Calculated properties

| crystal | symmetry | system | functional | workfunction [eV] |
|---|---|---|---|---|
| NbPt6Ni2 | C2/m | (001) surface, 11.5 Å film | r²SCAN | 5.2 |
| Cu₄Al | I4/m | (100) surface plane, slab thickness = 8.6 Å | r²SCAN | 4.3 |